Calculated properties

With GGA-PBEsol, we obtain for BaSr3Au4Sn4 in C2/m a mean interatomic distance between barium and its 12 nearest neighbouring atoms of 3.617 angstrom and a mean interatomic distance between strontium and its 12 nearest neighbouring atoms of 3.425 angstrom.